Simulation summary

Mn2Ga2Se5, Si_Ga center in a sheet, 12.5% Si-doped | DFT-LDA (remark: not the ground state; doubtful) | work function φ 4.00 eV
hexagonal BaPt2In(10-10) (P6_3/mmc), 12.0 Å thick film | optB88-vdW | work function φ 3.32 eV
tetragonal Ru2RhPt(110) (P4mm), 7.6 Å thick film | DFT (PBEsol) | work function φ 5.25 eV
orthorhombic UTcC2(001) (Pnma), 5.5 Å thick film | r2SCAN meta-GGA | work function φ 4.81 eV
cubic Mn2FeSn(110) (F-43m), 4.2 Å thick film | HSE06 hybrid DFT (remark: doubtful) | work function φ 4.23 eV
TiMnRhGe, thin film exposing the (110) face, ≈13-Å-thick layer | DFT (PBEsol) | work function φ 4.47 eV
V5Ge (Cmmm), (100) surface, 6.2 Å film | DFT (PBEsol) | work function φ 4.91 eV
C40 vanadium disilicide(11-20), 7.6 Å thick film | DFT (PBEsol) | work function φ 4.43 eV; vs experiment: VSi2 (P6222): work function = 3.2 eV (298 K)